- MoSi2 (I4/mmm), interstitial Cl: r²SCAN + defect scattering theory (remark: not checked against measurements; only the initial slope, as a whole at.% may add far less; may not be converged with the cell's size) average residual resistivity per at.% over crystal directions, dilute limit 71.0 μΩ cm per at.%, a-axis residual resistivity per atomic percent in the dilute limit 66.6 μΩ cm per at.%, specific residual resistivity along the c axis (dilute limit) 79.8 μΩ cm per at.%
- CaSi2 (calcium disilicide) (#166), oxygen displaced off-center from the silicon lattice site, Si 6c site with nearest-neighbor Si at 2.43 Å: RPBE + defect scattering theory (remark: not checked against measurements; may not be converged with the cell's size) average residual resistivity per at.% over crystal directions, dilute limit 41.2 μΩ cm per at.%
- Mo5Si3 (I4/mcm), interstitial N: LAK + defect scattering theory (remark: not checked against measurements) average residual resistivity per at.% over crystal directions, dilute limit 35.7 μΩ cm per at.%
- AlZr3 (#221), O in an interstitial position (O_{i}): r²SCAN + defect scattering theory (remark: not checked against measurements) specific residual resistivity (dilute limit) 28.1 μΩ cm per at.%
- Al3Lu (#221), Lu vacancy (V_{Lu}): r²SCAN + defect scattering theory (remark: not checked against measurements) specific residual resistivity (dilute limit) 12.5 μΩ cm per at.%
- TiSi (titanium monosilicide) (#62), O in an interstitial position (O_{i}): PBEsol + defect scattering theory (remark: not checked against measurements; only the initial slope, as a whole at.% may add far less) average residual resistivity per at.% over crystal directions, dilute limit 43.5 μΩ cm per at.%
- RuAl (ruthenium monoaluminide) (#221), P in an interstitial position (P_{i}): PBEsol + defect scattering theory (remark: not checked against measurements; a host atom left its site as it relaxed) specific residual resistivity (dilute limit) 4.00 μΩ cm per at.%
- Ag (Fm-3m), Sb on Ag's site: PBEsol + defect scattering theory specific residual resistivity (dilute limit) 6.71 μΩ cm per at.%
- Ru2Al3 (I4/mmm), Mg on Al's site, the 4e Al site: LAK + defect scattering theory (remark: not checked against measurements) average residual resistivity per at.% over crystal directions, dilute limit 4.52 μΩ cm per at.%
- Ti5Si3 (pentatitanium trisilicide) (#193), C in an interstitial position (C_{i}): RPBE + defect scattering theory (remark: not checked against measurements; only the initial slope, as a whole at.% may add far less) average residual resistivity per at.% over crystal directions, dilute limit 24.6 μΩ cm per at.%
- Al3Os2 (#139), Cl in an interstitial position (Cl_{i}): PBEsol + defect scattering theory (remark: not checked against measurements) average residual resistivity per at.% over crystal directions, dilute limit 67.5 μΩ cm per at.%
- Cu (Fm-3m), Y on Cu's site: LAK + defect scattering theory specific residual resistivity (dilute limit) 8.21 μΩ cm per at.%
- Mo (molybdenum) (#229), substitutional Os atom (Os_{Mo}): r²SCAN + defect scattering theory specific residual resistivity (dilute limit) 1.39 μΩ cm per at.%
- VSi2 (vanadium disilicide) (#180), boron displaced off-center from the vanadium lattice site: RPBE + defect scattering theory (remark: not checked against measurements; only the initial slope, as a whole at.% may add far less) average residual resistivity per at.% over crystal directions, dilute limit 61.5 μΩ cm per at.%
- Ta2Si (ditantalum silicide) (#140), Ta vacancy (V_{Ta}): RPBE + defect scattering theory (remark: not checked against measurements; spin-orbit coupling would change it) average residual resistivity per at.% over crystal directions, dilute limit 58.1 μΩ cm per at.%
- RhAl (rhodium aluminide) (Pm3̄m), chlorine substituting for rhodium: PBEsol + defect scattering theory (remark: not checked against measurements) specific residual resistivity (dilute limit) 46.7 μΩ cm per at.%